DFT results

r²SCAN predicts that oxygen vacancy with 2 incorporated fluorine atoms near the interface of amorphous HfO2 on amorphous InGa3Zn2O8 (1.4 Å from interface 1 on the amorphous InGa3Zn2O8 side) (remark: one site in one model; includes a wider rearrangement of the stack; a lower state of another sort isn't counted; a lower structure may be missing; not checked against measurements) has an Eb (positive = bound) vs. 2 isolated interstitial F atoms 5.4 Å into a-InGa3Zn2O8, EF at the VBM of a-InGa3Zn2O8 of 1.10 eV.